Calculated properties

## Hf$_{6}$TiMnPd$_{4}$ [#107]
AM05 results
remark: not the ground state; doubtful: it includes the strain energy of another functional's geometry
energy relative to the composition-weighted average of Hf$_{3}$TiPd$_{2}$ and Hf$_{3}$MnPd$_{2}$ in their P4mm forms: 32.79 meV atom⁻¹